{"compound": "N4 Ru1 Ti2 Zr1", "space_group": "P-6m2", "system": "at a pressure of 6 GPa", "method": "OFR2", "calculated band gap [eV]": 0.00}
{"compound": "LiNbPt2", "space_group": "P4/mmm", "system": "-1% biaxial strain in the (001) plane", "method": "DFT-PBEsol", "remark": "doubtful", "average Fermi velocity [10⁵ m/s]": 5.819, "total energy per atom referenced to zero strain [meV per atom]": 2.068}
{"compound": "As2 Cd1 Na4", "space_group": "R-3m", "method": "DFT-r2SCAN", "compression modulus [GPa]": 23}
{"compound": "O5 Sr2 Ti2", "space_group": "P4/mmm", "method": "DFT-HSE06", "volume per atom [Å3/atom]": 12.9}